Computed values

Within DFT-HSE06, Ba8N4BrClI2 (space group P2/m) is found to have a D_calc of 5.261 g/cm3, a ⟨dNN⟩ of 2.970 Å, a lattice constant a of 7.196 Å, a lattice parameter b of 4.156 Å, a c of 16.26 Å and an angle between the a and c axes of the conventional cell of 98.45 °.
a W4Mo5(1 1 0) slab (space group #139) (6.7 Å thick) was studied in vdW-DF-C09 (remark: doubtful: it includes the strain energy of another functional's geometry), where its surface energy γ equals 3.7 J m⁻².
Within DFT-r2SCAN, SrCaRuH6 (space group F-43m) is found to have a formation energy from the elements of -0.7 eV/atom.
Within HISS+SOC, a (001)-oriented slab of Mg2Zr2Zn (thickness ≈ 10 Å, indices referred to the ordered cell) is found to have a theoretical band gap of 0.0 eV.
Within DFT-r2SCAN, a Ga3Al2P3Sb2(1 0 0) slab (space group #44) (8.1 Å thick) is found to have a theoretical band gap of 1.3 eV.
Within DFT-HSE06, a neutral Rh vacancy in CaLaRh2 (space group P4/mmm) (32-atom cell, from the pure elements) (remark: doubtful: it includes the strain energy of another functional's geometry) is found to have a formation energy of 1.0 eV.
a MgHfIr2(1 1 0) slab (space group #123) (4.5 Å thick) was studied in SCAN+rVV10, where its work function Φ equals 4.5 eV.
Indium-site mercury (Hg(In)) in BaInCrF6 (space group #156) (1 in every 6 substituted) was studied in r2SCAN+rVV10, where its largest atomic spin magnetic moment equals 2.538 Bohr magnetons.
Mn5PtNi6 (space group #47) was studied in BEEF-vdW, where its density of states N(E) averaged over approximately EF ± 0.4 eV equals 0.873 states/eV per atom, its spin polarization P close to the Fermi level equals 18.41 % and its largest atomic spin magnetic moment equals 3.504 Bohr magnetons.
Within DFT-r2SCAN, a SrCuSF(1 0 0) slab (space group #129) (17.5 Å thick) is found to have an electron affinity χ of 1.7 eV.
Bi substituting for Te in Hg4S2SeTe (space group I-42m) (1 in 4) was studied in DFT-PBEsol (remark: doubtful), where its cell spin magnetic moment equals 0.249 Bohr magnetons and its largest atomic spin magnetic moment equals 0.055 Bohr magnetons.
A two-dimensional (2D) nanosheet of AsSeCl was studied in DFT-PBEsol (remark: doubtful), where its electron affinity χ equals 4.2 eV.
In the lab, bulk CaCuO2 (P4/mmm) shows a band gap of 1.5 eV. a CaCuO2(1 1 0) slab (space group #65) (18.9 Å thick) was studied in r2SCAN+D3(BJ)-ATM, where its theoretical band gap equals 0.0 eV.
Within TASK, Ge2STe (space group P21/m) (remark: doubtful: the k-points may have missed a band edge, or a crossing of bands) is found to have a theoretical band gap of 1.0 eV.
Within rev-vdW-DF2, TaW (space group #129) is found to have a density of states N(E) averaged over approximately EF ± 0.4 eV of 0.723 states/eV per atom.
A neutral lead antisite on the zirconium site (Pb(Zr)) (7-fold site) in Zr5Pb3As (space group #193) (36 atoms/cell) was studied in DFT-r2SCAN, where its average outward displacement of the defect's nearest neighbors equals 0.083 Å and its largest atomic shift in the host crystal equals 0.215 Å.